Simulation summary

Task: estimate the r2SCAN+rVV10 result for K2NaAs [P63/mmc].
Answer: E_f -0.52 eV atom⁻¹

Task: estimate the HSE06 result for orthorhombic LiSiON [#29].
Answer: calculated minimum direct energy gap 7.20 eV

Q: What does diffusion Monte Carlo on cohesion (with LDA's fixed nodes) give for rock-salt BaS [Fm-3m]?
A: The cohesive energy E_coh from diffusion quantum Monte Carlo is 4.80 eV atom⁻¹.
When it is measured, the cohesive energy is 918 kJ/mol (heats of formation).

Task: estimate the r2SCAN result for tetragonal ZrTaSb [#139].
Answer: E_f -0.54 eV atom⁻¹

Task: estimate the r2SCAN result for tetragonal FePd6Bi (111) [#123].
Answer: surface energy 1.40 J/m2

Q: What does UppASD on a fit to orders in HSE06 give for tetragonal CuFe2GaTe4 [#121] (remark: near the ordering temperature)?
A: The maximum spin-wave frequency at 300 K is 10.1 THz.

Q: What does r2SCAN give for Hf2Mn [Fd-3m]?
A: The incompressibility is 99 GPa.

Q: What does r2SCAN give for tetragonal Ag2MgSnS4 [#111]?
A: The shear modulus μ is 15 GPa and the E is 42 GPa.

Task: estimate the r2SCAN result for rhombohedral PdRhO2 (01-12) [#166].
Answer: WF 4.74 eV

Task: estimate the r2SCAN result for tetragonal ThAl4C4 (130) [#87].
Answer: surface energy 1.53 J/m2

Q: What does HSE06 give for SrMg2Bi2 [P-3m1]?
A: The calculated minimum direct energy gap is 1.13 eV.

Task: estimate the revTPSS result for orthorhombic NaRhPb2 [#63].
Answer: E_f -0.04 eV atom⁻¹